formula; space group; case; functional; IP [eV]
ordered CdSe0.2Te0.8; R3m; (11-20) face, 9.2 Å thick layer; HSE; 5.90